Simulation summary

DFT-LDA run on bilayer of α-In2Se3-type Ga2S3 (fourfold side up) on α-In2Se3-type Ga2S3 (fourfold side down) midway between AbBcA BaCcB and AbBcA CbAaC stacking, sites lettered from the bottom, anions in capitals (remark: not checked against measurements) finished: E − E(AbBcA BaCcB) = 15.44 meV per unit cell, interlayer distance between facing atomic planes = 3.100 Å
PBE0-D3(BJ) run on gas-phase reaction Ti(N(CH3)2)2Cl2 → Ti(N(CH3)2)Cl2 + N(CH3)2 (remark: not checked against measurements) finished: enthalpy of reaction at 298 K = 296.0 kJ mol⁻¹, reaction entropy change, ΔSr, at 298 K and 1 bar = 185 J/(mol K)
RPBE//rev-vdW-DF2 run on *NH2NH → *NHNH + *H on Ru(0001) predosed with oxygen to 11.8 atoms nm⁻², 1.02 nm² cell finished: reaction barrier measured from the adsorbed reactant = 1.69 eV, reverse barrier referenced to the products adsorbed separately = 0.67 eV, transition-state destabilization relative to the clean surface, both energies referenced to the gas (positive = less stable) = 1.16 eV
scalar-relativistic r2SCAN run on isolated neutral C–Os diatomic system, lowest electronic state found finished: HOMO eigenvalue at an interatomic distance of 1.1 Å = -4.84 eV, HOMO eigenvalue at an interatomic distance of 1.2 Å = -5.16 eV, HOMO eigenvalue at an interatomic distance of 1.3 Å = -5.25 eV, HOMO eigenvalue at an interatomic distance of 1.4 Å = -5.21 eV, HOMO eigenvalue at an interatomic distance of 1.5 Å = -5.17 eV
scalar-relativistic PBE0 run on isolated neutral Ba–Hf diatomic system, lowest electronic state found, spin-unrestricted (remark: unlike r2SCAN's) finished: excess of α over β electrons at an interatomic distance of 0.6 Å = 2, excess of α over β electrons at an interatomic distance of 0.7 Å = 2, excess of α over β electrons at an interatomic distance of 2 Å = 0.00, excess of α over β electrons at an interatomic distance of 2.2 Å = 0.00, excess of α over β electrons at an interatomic distance of 2.4 Å = 0.00
r2SCAN ΔSCF on r2SCAN+rVV10 geometries run on pristine C54 TiSi2(001), Cl atom (bonded to 2 Ti of the surface) of reacted HCl (split into Cl (on Ti) and H (on Si and Ti)), coverage 0.64 per nm² (remark: not checked against measurements; the thin slab distorts; the surface is metastable, as it has a lower form; includes a rearrangement of the slab; other products may be lower) finished: Cl 2p3/2 XPS chemical shift referenced to Cl bonded to H in the free HCl molecule after addition of the adsorbate-free surface's work function = -4.88 eV, ΔBE_initial(Cl 2p3/2) vs. Cl bonded to H in HCl(g), with Φ of the adsorbate-free surface added = -0.86 eV, final-state relaxation contribution to the Cl 2p3/2 chemical shift from chlorine bonded to hydrogen in the free HCl molecule, vacuum-referenced by adding the adsorbate-free surface's work function = -4.02 eV
r2SCAN ΔSCF on r2SCAN+rVV10 geometries run on bare TiN (100) substrate, surface Ti atom (bonded to 5 N, and to C of the adsorbate; level with the adsorbate-free surface's top heavy atom) beside intact adsorbed CO, coverage 0.86 per nm² (remark: its lab check passed, but had no case like this) finished: Ti 2p3/2 binding energy shift relative to the substrate peak = -0.15 eV, Ti 2p3/2 initial-state shift vs. the substrate line = -0.17 eV, final-state contribution to the Ti 2p3/2 core-level shift relative to the substrate peak = 0.02 eV
PBEsol ΔSCF on r2SCAN+rVV10 geometries run on a-Al2O3 with OH coverage of 7.2 nm⁻², F atom (bonded to Ta; one of 4 alike) of intact adsorbed TaF5, coverage 0.90 per nm² (remark: not checked against measurements; one small patch, and a learned potential made the glass; the surface is metastable, as it has a lower form; a bond of the surface opens) finished: F 1s XPS peak shift on the binding-energy scale (zero at F bonded to Ta in gas-phase TaF5, with its heavy neighbor 1.88 Å away) = -3.04 eV
rev-vdW-DF2 on r2SCAN+rVV10 geometries run on one W atom on free-standing monolayer 1H-MoS2 with two neighbouring empty S columns (remark: the same calculation in r2SCAN+rVV10 missed its lab check) finished: binding energy at the global-minimum site with respect to the free atom, positive if bound = 6.93 eV, transition-state energy relative to the isolated atom, for passage through the sheet = -4.98 eV, most favorable site energy, adatom on the perfect sheet as reference = -4.79 eV, ΔETS for passing through the sheet (ref. adatom on pristine sheet) = -2.84 eV
DD-RSH-CAM run on tungstenite (WS2) (P6_3/mmc, no. 194), As atom occupying a W lattice site (AsW) (remark: this charge state isn't settled) finished: dNN(As–S) at q = -2 = 2.41 Å, magnitude of the As displacement from its lattice site for defect charge -2 = 0.33 Å
LAK + Boltzmann transport with a constant mean free path run on ZrRuP (Pnma, no. 62), r2SCAN structure, axes b < a < c (remark: the same calculation in r2SCAN missed its lab check) finished: 295 K Hall concentration (unsigned, from the mean Hall coefficient) = 29.0 ×10²² cm⁻³, Hall mobility at 295 K normalized to a 1 nm mean free path = 0.123 cm²/(V s)
CCSD(T)//ωB97X-D3(BJ) run on gas-phase dissociative electron attachment e⁻ + SiH2(OMe)2 → SiH(OMe)2⁻ + H (remark: not checked against measurements) finished: thermochemical onset at 0 K = 2.76 eV
HISS run on β-Ga2O3, Ga vacancy (VGa), on the Ga site with 4 O neighbours at a mean 1.84 Å, net spin 2 μB at charge +1 and 1 μB at charge 0 (remark: the same atoms are lower as another defect; one charge is never the lowest (negative U); the host also self-traps holes; such values missed their lab check) finished: vertical photoluminescence energy for hole capture at charge 0 = 0.90 eV, vertical optical transition energy for hole ionization at q = +1 = 3.88 eV
HSE06 ΔSCF on r2SCAN+rVV10 geometries run on OH-terminated m-HfO2(-111) (terminal OH: 2.3 nm⁻², bridging OH: 2.3 nm⁻²), surface O atom (bonded to 3 Hf, and to Si of the adsorbate; 1.0 Å below the adsorbate-free surface's top heavy atom) beside intact adsorbed Si2Cl6, coverage 0.76 per nm² (remark: its lab check passed, but had no case like this; partly dissociated, with a bond stretched by over 18%; at best metastable, as a reacted form is lower) finished: O 1s core-electron binding energy (CEBE) from the adsorbate-free substrate's vacuum level on a scale anchored to one measured line = 536.06 eV, O 1s binding energy shift relative to the substrate peak = 0.86 eV
r²SCAN run on N_O in a-InGaZnO4, charge +1, as N bonded to an O, with O bonded to Ga at 1.87 Å, Ga at 1.94 Å, and N bonded to Ga at 1.93 Å, Zn at 1.98 Å, In at 2.23 Å (remark: a learned potential made the glass) finished: O-N bond length = 1.535 Å, ω_max of the defect (harmonic, host fixed) = 752 cm^-1, Bader charge on that O atom = -0.93 e, Bader charge on that N atom = -0.87 e
DD-RSH-CAM run on ordered Hf0.5Zr0.5O2 (Cmmm, no. 65), Ge atom occupying a Zr lattice site (GeZr) finished: dNN(Ge–O) at q = -2 = 2.18 Å, magnitude of the Ge displacement from its lattice site for defect charge -2 = 0.05 Å
LC-ωPBE-D3(BJ)/SMD//B3LYP-D4 with no outer waters run on aqueous conversion of [Ni(C2O4)(OH)(H2O)3]⁻ (octahedral, triplet, ligand bound by 2 carboxyl O) to [Ni(C2O4)(OH)(H2O)2]⁻ (square pyramidal, triplet, ligand bound by 2 carboxyl O), balanced by liquid water; ligand, in any protonation state: oxalate (remark: not checked against measurements) finished: standard Gibbs free energy change at 25 °C = 7.3 kJ mol⁻¹
r²SCAN run on amorphous oxide of In and Zn in the atomic ratio 1:2, Zn atom (bonded to 5 O; 3.73 Å from the defect) at interstitial H (charge -1; as H on metal; nearest metals Zn at 1.5 Å, In at 2.2 Å, Zn at 2.5 Å, In at 2.6 Å and Zn at 2.8 Å) (remark: not checked against measurements; a learned potential made the glass; usually not the lowest form at this charge; includes a lasting rearrangement of the glass; without the cell's charged background, about 0.2 eV higher per unit of positive charge; with the core hole its sign may differ) finished: initial-state Zn 1s core-level binding energy shift relative to the Zn average in the defect-free film = 0.07 eV, initial-state Zn 1s core-level binding energy shift relative to the same atom in the defect-free structure = 0.03 eV
B3LYP-D4/C-PCM with no outer waters run on [Ga(NO3)2(H2O)4]⁺ cation in water, octahedral, singlet, ligand bound by 2 O; ligand, in any protonation state: nitrate finished: shortest gallium–ligand oxygen bond distance = 2.000 Å, longest bond length from Ga to the ligand's O = 2.005 Å, shortest Ga–OH2 bond length = 1.984 Å, maximum Ga–O distance to coordinated water = 2.014 Å
HSE run on ReAl12 (Im-3), r2SCAN structure finished: G/A (ballistic) across (001) = 0.288 ×10¹⁵ S/m², G/A (ballistic) across (110) = 0.305 ×10¹⁵ S/m², G/A (ballistic) across (111) = 0.305 ×10¹⁵ S/m²
B2GP-PLYP-D3(BJ)//ωB97X-D3(BJ) run on the gas-phase ion-pair formation e⁻ + ZrCpBr3 → ZrBr3⁺ + Cp⁻ + e⁻ (remark: not checked against measurements) finished: thermochemical onset at 0 K = 10.25 eV
PBEsol on r2SCAN geometries run on GaAs (F-43m, no. 216), 1/2[1-10](111) slip, in the shuffle set (remark: not checked against measurements) finished: unstable stacking fault energy γ_usf with relaxation only normal to the slip plane = 1150 mJ/m²
transition-state theory with Eckart tunneling on PW6B95-D3(BJ)//ωB97X-D3(BJ) run on gas-phase silylation Ir(C2H4)2Cp + SiH4 → Ir(C2H4)2(SiH3) + CpH (remark: not checked against measurements) finished: log₁₀ of the rate coefficient in cm³ molecule⁻¹ s⁻¹ at 100 °C in the high-pressure limit = -30.7, log₁₀ of the rate coefficient in cm³ molecule⁻¹ s⁻¹ at 200 °C in the high-pressure limit = -27.0, log₁₀ of the rate coefficient in cm³ molecule⁻¹ s⁻¹ at 300 °C in the high-pressure limit = -24.5, log₁₀ of the rate coefficient in cm³ molecule⁻¹ s⁻¹ at 400 °C in the high-pressure limit = -22.7
PBE0-D3(BJ)/SMD//B3LYP-D4 run on Si-O bond breaking by NH3(aq) in SiO2 modeled as a Si(OH)F2-OSiH3 cluster, 3 further explicit waters, etchant at 1 mol/L, associative path (remark: this method missed its lab check; the change with temperature is unreliable) finished: log₁₀(k_TST/s⁻¹) per bond (80 °C, [etchant] = 1 M) = 1.4